Calculated properties

With r2SCAN+D3(BJ), we obtain for C26H16Te2 [No. 13] an average distance from the Te site to its 2 nearest neighbors of 2.083 angstrom.

With rev-vdW-DF2, we obtain for Se3Te2 [Cc] an average distance from the Te site to its 2 nearest neighbors of 2.593 angstrom.

With HSE, we obtain for InAlTe2 [Cm] an average distance from the Te site to its 2 nearest neighbors of 2.630 angstrom.

With r²SCAN, we obtain for Sr2NiPdTe4 [No. 12] an average distance from the Te site to its 2 nearest neighbors of 2.602 angstrom.